Simulation summary

Within TASK, O-site N with added H close to the a-Al2O3/a-InGaZnO4 interface (2.7 Å from interface 2 on the amorphous InGaZnO4 side) (remark: one site in one model; a metastable level in HSE06; the glass itself may hold the carrier; the same calculation in HSE06 missed its lab check) is found to have a thermodynamic transition level ε(+1/0) relative to the valence band maximum of amorphous InGaZnO4 of 0.22 eV.
Within HISS, O-deficient site (V_O) with added S close to the a-SiO2/a-InGaZnO4 interface (0.8 Å from interface 1 on the amorphous InGaZnO4 side) (remark: one site in one model; includes a wider rearrangement of the stack; an unsure charge correction; the same calculation in HSE06 missed its lab check) is found to have a thermodynamic transition level ε(+4/+2) relative to the valence band maximum of amorphous InGaZnO4 of 2.19 eV.